Computed values

3R-WS2 (space group R3m), +6.75% shear strain between [11-20] and [0001]; MS1; calculated bandgap energy 1.3 eV; vs experiment: unstrained WS2 (3R, R3m): optical gap = 2.07 eV